Simulation summary

* the reaction Rh(CF3C(O)CC(CF3)O)* → Rh* + CF3C(O)CC(CF3)O* on Rh(100): optB88-vdW//rev-vdW-DF2 (remark: the same calculation in rev-vdW-DF2 missed its lab check; a bond is so stretched that an adsorbate may be little more than its pieces; a ligand is bound by another atom than usual) activation energy from the adsorbed reactant 0.68 eV
* Al(N(CH3)2)2(Me-amd) adsorbed on Al/Cu-terminated θ-CuAl2(101), Me-amd: N,N'-dimethylacetamidinate: optB88-vdW//rev-vdW-DF2 (remark: the same calculation in rev-vdW-DF2 missed its lab check) adsorption energy ΔE$_{ads}$ (exothermic negative) -2.37 eV, ΔE$_{form}$ (ref. Al(s), CH$_4$(g), NH$_3$(g), H$_2$(g)) 3.93 eV